First-principles data

crystal & symmetry & system & theory & remark & result \\
\hline
mercury tungstate & C2/c & Zn replacing Hg ($\mathrm{Zn_{Hg}}$), 1 of 4 replaced & HSE06 & doubtful: it includes the strain energy of another functional's geometry & ΔE$_{sub}$ -1.9 eV \\
Ti$_3$Se & Pm$\bar{3}$n & - & PBEsol+DMFT & - & maximum PM-phase persistent d-shell moment 0.256 μB; largest instantaneous d-shell moment m$_{inst}$ 1.678 μB; mass enhancement m*/m 1.255 \\
AlGaPSb & P$\bar{4}$m2 & neutral Al-on-Ga antisite defect ($\mathrm{Al_{Ga}}$), supercell size: 32 atoms & HSEsol & - & calculated largest energy gap near the Fermi level 1.019 eV; calculated occupied-unoccupied gap 1.019 eV \\
HfN & P63/mmc & - & BLYP & - & density of states within about 0.4 eV of the Fermi energy 0.242 states/eV per atom \\